r²SCAN+DMFT at 600 K with a fixed double counting predicts that Mn2Co3Al (P-3m1, #164) (double counting: fixed, bands: r2scan, kelvin: 600, wavelength: 5000) has a paramagnetic gap from the DMFT optics calculation of 0.0 eV, a DMFT reflectance at 5000 nm of 79 %, an α(5000 nm) from DMFT of 21.7 per μm, a conductivity spectral weight from 0 to 0.5 eV in DMFT, normalised to its band-theory value of 41 %, a flat-surface solar absorptivity calculated by DMFT of 35.9 % and a DMFT luminous transmittance of a 10 nm thick metallic film of 18 %. r²SCAN+DMFT at 600 K with a fixed double counting gives ZrMn6Ga2Sn4 (P6/mmm, #191) (double counting: fixed, bands: r2scan, kelvin: 600, wavelength: 5000) a paramagnetic gap from the DMFT optics calculation of 0.0 eV, a DMFT reflectance at 5000 nm of 78 %, an α(5000 nm) from DMFT of 20.1 per μm, a conductivity spectral weight from 0 to 0.5 eV in DMFT, normalised to its band-theory value of 63 %, a flat-surface solar absorptivity calculated by DMFT of 42.6 % and a DMFT luminous transmittance of a 10 nm thick metallic film of 19 %. r²SCAN+DMFT at 600 K with J = 1.1 eV and a fixed double counting gives Mn3Co4Ge (Im-3m, #229) (j: 1.1, double counting: fixed, bands: r2scan, kelvin: 600, wavelength: 5000) a paramagnetic gap from the DMFT optics calculation of 0.0 eV, a DMFT reflectance at 5000 nm of 81 %, an α(5000 nm) from DMFT of 23.5 per μm, a conductivity spectral weight from 0 to 0.5 eV in DMFT, normalised to its band-theory value of 34 %, an α_sol (flat metal surface, DMFT) of 39.1 % and a DMFT luminous transmittance of a 10 nm thick metallic film of 17 %. r²SCAN+DMFT at 600 K with no U on the anions gives Sc2Ti2N3 (I4/mmm, #139) (double counting: following, bands: r2scan, kelvin: 600, wavelength: 633) a paramagnetic gap from the DMFT optics calculation of 0.0 eV, a DMFT reflectance at 633 nm of 47 %, an α(633 nm) from DMFT of 46.9 per μm, a conductivity spectral weight from 0 to 0.5 eV in DMFT, normalised to its band-theory value of 92 %, an α_sol (flat metal surface, DMFT) of 51 % and a light transmittance τ_v (10 nm film, DMFT) of 41.3 %. r²SCAN+DMFT at 600 K with a fixed double counting gives hexagonal Mn5Si3 (double counting: fixed, bands: r2scan, kelvin: 600, wavelength: 5000) a paramagnetic gap from the DMFT optics calculation of 0.0 eV, a DMFT reflectance at 5000 nm of 82 %, an α(5000 nm) from DMFT of 24.5 per μm, a conductivity spectral weight from 0 to 0.5 eV in DMFT, normalised to its band-theory value of 106 %, a flat-surface solar absorptivity calculated by DMFT of 47.5 % and a DMFT luminous transmittance of a 10 nm thick metallic film of 31 %. In the lab, Mn5Si3 (P63/mcm) shows a band gap of 0 eV (metallic, no gap). r²SCAN+DMFT at 600 K with no U on the anions predicts that Ti2AlN (P63/mmc, #194) (double counting: following, bands: r2scan, kelvin: 600, wavelength: 5000) has a paramagnetic gap from the DMFT optics calculation of 0.0 eV, a DMFT reflectance at 5000 nm of 92 %, an α(5000 nm) from DMFT of 35.8 per μm, a conductivity spectral weight from 0 to 0.5 eV in DMFT, normalised to its band-theory value of 96 %, a flat-surface solar absorptivity calculated by DMFT of 46.9 % and a DMFT luminous transmittance of a 10 nm thick metallic film of 23 %. Measurements on Ti2AlN (MAX phase, P63/mmc) find a band gap of 0 eV (a metal, no gap). r²SCAN+DMFT at 600 K with no U on the anions gives InIrO4 (P2/c, #13) (double counting: following, bands: r2scan, kelvin: 600, wavelength: 633) a paramagnetic gap from the DMFT optics calculation of 0.0 eV, a DMFT reflectance at 633 nm of 24 %, an α(633 nm) from DMFT of 22.9 per μm, a conductivity spectral weight from 0 to 0.5 eV in DMFT, normalised to its band-theory value of 94 %, an α_sol (flat metal surface, DMFT) of 67 % and a light transmittance τ_v (10 nm film, DMFT) of 64.9 %. r²SCAN+DMFT at 600 K with a fixed double counting predicts that Hf3Fe8Ga (P3m1, #156) (double counting: fixed, bands: r2scan, kelvin: 600, wavelength: 5000) has a paramagnetic gap from the DMFT optics calculation of 0.0 eV, a DMFT reflectance at 5000 nm of 83 %, an α(5000 nm) from DMFT of 27.0 per μm, a conductivity spectral weight from 0 to 0.5 eV in DMFT, normalised to its band-theory value of 93 %, a flat-surface solar absorptivity calculated by DMFT of 36.3 % and a DMFT luminous transmittance of a 10 nm thick metallic film of 18 %.